Simulation summary

rhombohedral AgGaSSe (space group No. 160), using the InGaSSe cell parameters; PBE+D3(BJ); density of states within about 0.2 eV of the Fermi level 0.823 states/eV per atom; mean Fermi velocity 3.361 10⁵ m/s